Calculated properties

| Compound | Space group | Case | Functional | Remark | Result |
|---|---|---|---|---|---|
| (101)-oriented ThCr2Si2-type BaRu2As2 surface | - | 11.8 Å thick layer | r²SCAN | - | vacuum work function 4.2 eV |
| Ti5TaAl6 | Cmmm | neutral Al_Ti center (next to 8 Al, 1 Ta and 3 Ti), supercell size: 36 atoms | r²SCAN | - | mean radial shift ⟨Δr⟩ of the defect's first neighbours (negative if inward) -0.013 angstrom; maximum displacement of a host atom from its unrelaxed position 0.076 angstrom |
| LaAgSb2 | P4/nmm | neutral B_i center, supercell size: 32 atoms | r²SCAN | doubtful | density of states N(E) averaged over approximately EF ± 0.4 eV 0.188 states/eV per atom |
| Sn2Ge3SiN8 | R3m | neutral V_Sn center (4-fold site), relative to the pure elements, supercell of 28 atoms | SCAN+rVV10 | doubtful: it includes the strain energy of another functional's geometry | formation energy E_f 7.5 eV |
| Ba5Nb4O15 | P-3m1 | Ga_Nb center (3-fold site), substituted fraction x = 1/4 | PBEsol | - | total spin moment per cell 2 μB; largest atomic spin magnetic moment 0.576 μB |
| Co3PdNi3 | I4mm | - | r²SCAN | - | volume 11 A^3/atom |
| TaCo8 | I4/mmm | - | r²SCAN | - | density of states N(E) averaged over approximately EF ± 0.4 eV 0.942 states/eV per atom; near-EF spin polarization -61.22 %; largest atomic spin magnetic moment 1.693 μB |
| Sr2Au3AgAl4 | P2 | - | r²SCAN | - | a 6.336 angstrom; lattice constant b 10.64 angstrom; c-axis length 10.01 angstrom |
| In3GaBNP4 | Cm | - | PBEsol | - | volume 19 A^3/atom |
| Ag3BrI2 | Imm2 | - | r²SCAN | - | volume 34 A^3/atom |
| orthorhombic KNbO3 | - | Ge_Nb center, substituted fraction x = 1/8 | r2SCAN+D3(BJ) | doubtful | total spin moment per cell 1 μB |
| MnFe2Sn | R-3m | - | BEEF-vdW | doubtful | density of states N(E) averaged over approximately EF ± 0.4 eV 0.936 states/eV per atom; largest atomic spin magnetic moment 2.769 μB |